compound, space group, case, theory, work function [eV]
TiZr4HfSi4, "P4/m, #83", (310)-oriented surface, DFT-r2SCAN, 3.79
WZr2Si2, "P4/mbm, #127", (211)-oriented surface, DFT-r2SCAN, 4.14